Computed values

Q: What does LDA give for MgCu2Zn (Fm-3m)?
A: The V/N is 13 A^3/atom.

Task: estimate the r2SCAN+D3(BJ) result for Cs2MgI4 (I4/mmm).
Answer: V/N 46 A^3/atom